First-principles data

Crystal & Symmetry & Theory & Result \\
\hline
copper vanadium oxide CuVO4 & Imma, No. 74 & r²SCAN+rVV10 & elastic constant (C44) 8.9 GPa; elastic constant (C55) 23.7 GPa; elastic constant (C66) 117 GPa \\
CaTiSiO5 (calcium titanium silicate) & C2/c, No. 15 & r2SCAN & elastic constant (C44) 53.9 GPa; elastic constant (C55) 106 GPa; elastic constant (C66) 72.0 GPa; elastic constant (C15) 47.2 GPa; elastic constant (C25) 8.3 GPa; elastic constant (C35) -17.6 GPa \\
CaSiO3 (calcium metasilicate) & P2_1/m, No. 11 & r2SCAN & elastic constant (C11) 145 GPa; elastic constant (C12) 42.0 GPa; elastic constant (C13) 78.5 GPa; elastic constant (C22) 222 GPa; elastic constant (C23) 56.0 GPa; elastic constant (C33) 146 GPa \\
Sc5Pd4Sn & P4/mmm & r2SCAN & elastic constant (C11) 149 GPa; elastic constant (C12) 81.7 GPa; elastic constant (C13) 88.1 GPa; elastic constant (C33) 148 GPa; elastic constant (C44) 37.5 GPa; elastic constant (C66) 37.1 GPa \\
Ag3Sb3O6(PO4)2 & P21/c & r2SCAN & elastic constant (C46) -12.7 GPa \\
Sr2CoReO6 & P21/c & r²SCAN+U & elastic constant (C46) -1.2 GPa \\
MgF2 & Pbcn & r2SCAN & elastic constant (C44) 52.5 GPa; elastic constant (C55) 63.2 GPa; elastic constant (C66) 72.3 GPa \\
lanthanum iridium gallium germanide LaIr2GaGe & P4/nmm, No. 129 & r2SCAN & elastic constant (C11) 204 GPa; elastic constant (C12) 140 GPa; elastic constant (C13) 123 GPa; elastic constant (C33) 214 GPa; elastic constant (C44) 57.0 GPa; elastic constant (C66) 49.5 GPa \\
intermetallic Nb2Fe3Ir & R-3m, No. 166 & r2SCAN & elastic constant (C11) 295 GPa; elastic constant (C12) 139 GPa; elastic constant (C13) 135 GPa; elastic constant (C33) 361 GPa; elastic constant (C44) 78.4 GPa; elastic constant (C14) 12.9 GPa \\
magnesium iridium gallium boride Mg3Ir3Ga2B & P-62m, No. 189 & r2SCAN & elastic constant (C11) 273 GPa; elastic constant (C12) 113 GPa; elastic constant (C13) 112 GPa; elastic constant (C33) 178 GPa; elastic constant (C44) 71.7 GPa \\
intermetallic Ba5Rh2 & C2/c, No. 15 & r2SCAN & elastic constant (C44) 9.1 GPa; elastic constant (C55) 9.2 GPa; elastic constant (C66) 2.9 GPa; elastic constant (C15) -0.7 GPa; elastic constant (C25) -4.3 GPa; elastic constant (C35) -3.0 GPa \\
CsZrPS5 & P-1 & r²SCAN+rVV10 & elastic constant (C44) 9.1 GPa; elastic constant (C55) 6.2 GPa; elastic constant (C66) 4.2 GPa; elastic constant (C14) 3.2 GPa; elastic constant (C15) 2.2 GPa; elastic constant (C16) 2.9 GPa \\
intermetallic FeGa4Al & I4/mcm, No. 140 & r2SCAN & elastic constant (C11) 157 GPa; elastic constant (C12) 51.0 GPa; elastic constant (C13) 47.8 GPa; elastic constant (C33) 175 GPa; elastic constant (C44) 40.0 GPa; elastic constant (C66) 60.9 GPa \\
yttrium sulfide Y7S8 & Fm-3m, No. 225 & r2SCAN & elastic constant (C11) 205 GPa; elastic constant (C12) 24.8 GPa; elastic constant (C44) 37.3 GPa \\
intermetallic CoRu3 & P-6m2, No. 187 & r2SCAN & elastic constant (C11) 533 GPa; elastic constant (C12) 186 GPa; elastic constant (C13) 160 GPa; elastic constant (C33) 539 GPa; elastic constant (C44) 137 GPa \\
RbY2InSe4 & P-6m2 & r²SCAN+rVV10 & elastic constant (C11) 73.7 GPa; elastic constant (C12) 26.3 GPa; elastic constant (C13) 25.4 GPa; elastic constant (C33) 77.8 GPa; elastic constant (C44) 24.3 GPa \\